Calculated properties

rhombohedral LaFeO3 (R-3c) was studied in HSEsol, where its maximum spin magnetic moment on a single atom equals 4.016 Bohr magnetons. In experiments on LaFeO3 (Pnma), the ordered moment is 4.6 μB (for Fe). The (10-10) surface of Bi₂YLi₃ (P-3m1) (thickness t = 4.0 Å) was studied in PBEsol (remark: doubtful), where its average DOS within approximately ±0.2 eV of the Fermi level equals 0.376 states/eV per atom. Within r2SCAN, a 2D form of ordered GeS₀.₂₅Se₀.₇₅ (Pmc2₁) (2-layer stack) (remark: doubtful) is found to have an electron affinity (EA) of 3.5 eV. Within r2SCAN, ordered Sn₀.₃₇₅Si₀.₁₂₅Ge₀.₅ (P-43m) is found to have an average DOS within approximately ±0.4 eV of the Fermi level of 0.028 states/eV per atom. Within PBE, ilmenite CdSnO3 (R-3) is found to have a volume per atom of 14 Å³/atom. Within PBEsol, a sheet of Y4C4I3Br is found to have an average nearest-neighbor distance of 2.220 Å, a height difference Δz between the highest and lowest atoms of 6.976 Å, a lattice parameter along the a axis of 3.809 Å, a b of 7.098 Å, an average distance from I to its 3 nearest neighbors of 3.102 Å and an average distance from Br to its 3 nearest neighbors of 2.916 Å. Within PBEsol, ordered BeZn₂Te₀.₅SSe₁.₅ (Cm) is found to have a density of 4.830 g/cm3, an average nearest-neighbor distance of 2.278 Å, a lattice parameter along the a axis of 16.74 Å, a b of 3.854 Å, a unit cell dimension c of 7.764 Å and a conventional unit-cell parameter β of 103.7 deg. Within r2SCAN, a boron-on-silicon substitution in PbSiGe₂ (P-4m2) (on 1 of 8 sublattice sites) (remark: doubtful: it includes the strain energy of another functional's geometry) is found to have a substitution energy E_sub of 1.1 eV. Within PBE+D3, a 2D form of hexagonal gallium telluride (4-layer stack) is found to have an electron affinity (EA) of 4.2 eV. ε-dititanium nitride was studied in PBEsol, where its average DOS within approximately ±0.2 eV of the Fermi level equals 0.475 states/eV per atom. Within HSE06, B₂NAs (P3m1) is found to have a calculated energy band gap of 0.3 eV. A (111) surface slab of CoSi₂ (cobalt disilicide) (roughly 9 Å in thickness, outermost Si sites occupied by V) was studied in PBE, where its electron work function equals 3.3 eV. Pt₆GeGaSi (P-6) was studied in PET-MAD-S 1.6 (machine-learned potential), where its isotropic shear modulus μ (Hill approximation) equals 31.90 GPa, its Young's modulus (Voigt–Reuss–Hill average) equals 90.47 GPa, its elastic tensor component C11 equals 234.9 GPa, its elastic tensor component C12 equals 198.2 GPa, its elastic tensor component C13 equals 156.0 GPa and its elastic tensor component C33 equals 197.4 GPa. Within WC, the (11-20) surface of RhTi (P-6m2) (thickness t = 7.1 Å) is found to have an electron work function of 4.0 eV. Within r2SCAN, the (100) surface of anhydrite (calcium sulfate) (thickness t = 3.5 Å) is found to have a γ_surf of 0.4 J/m^2. Ag₃Fe (Pm-3m) was studied in LDA (remark: not the ground state), where its net magnetization equals 0.7 μB/atom.